GaSb(110) clean surface, reaction GaCl3(g) → GaCl2* + Cl* (dissociative adsorption; GaCl2 goes to the Sb atom and Cl to the Ga atom) at two bonded surface atoms (bare Ga and bare Sb), 1.58 nm² supercell by r²SCAN+rVV10 => Bader charge of the reacting Sb atom at the transition state -0.34 e, Bader charge of the reacting Cl atom at the transition state -0.64 e